Calculated properties

Crystal, Symmetry, Functional, Direct optical absorption onset E_onset at 1 μm⁻¹ [eV], Calculated onset energy in excess of the band gap Eg [eV], Direct optical absorption onset E_onset at 10 μm⁻¹ [eV], Direct optical absorption coefficient α at λ = 589 nm [per μm], Photovoltaic efficiency limit of a 0.5 μm film from direct optical transitions [%]
monoclinic C12H14CdCl2N2, P2_1/c, r2SCAN+rVV10 shifted to the HSE06 gap, 5.05, 0.32, 5.24, 0.00, 0.0
monoclinic CoO10P2V2, P2_1/c, r2SCAN+U shifted to the HSE06 gap, 3.40, 0.03, 4.63, 0.00, 1.3